Calculations on the reaction MoCp(CO)2* → Mo(CO)2* + (Cp)* on Mo(110) precovered with 11.4 O per nm² (1.75 nm² cell) with rev-vdW-DF2 (remark: the layer has a lower arrangement that the search missed; the barrier may be far too high, as the path may not begin at the reactant's lowest pose; the surface itself rearranges; the layer rearranges into a higher form than its reference, and a lower one may exist; the saddle is mainly another motion than the bond's breaking) yield a Mo-C distance in the transition state (breaking bond) of 3.19 Å, a magnitude of the transition state's imaginary frequency (rigid slab) of 58 cm-1, a net Bader charge on the adsorbate in the transition state of 0.21 e and a zero-point correction to the forward barrier of -0.02 eV.